Q: What does LDA give for MgScAlO4 (No. 74) (remark: doubtful: it includes the strain energy of another functional's geometry)?
A: The energy of mixing from MgAl2O4 and MgSc2O4 in the Fd-3m structure is 47.93 meV/atom.